Simulation summary

Crystal; Space group; Method; Result
Tl-2234 (Tl-2234); -; r²SCAN+U; "Cu 3d electron count per atom (filled states) 9.2; centre of gravity of the occupied Cu 3d states with respect to the top of the valence band -4.12 eV; O 2p electron count per atom (filled states) 5.1; centre of gravity of the occupied O 2p states with respect to the top of the valence band -3.00 eV"
ErAl2; Fd-3m; r2SCAN; "Er 5d electron count per atom (filled states) 2.2; mean energy of the filled erbium 5d states measured from the Fermi level -1.91 eV; Al 3p electron count per atom (filled states) 2.2; mean energy of the filled aluminum 3p states measured from the Fermi level -3.19 eV"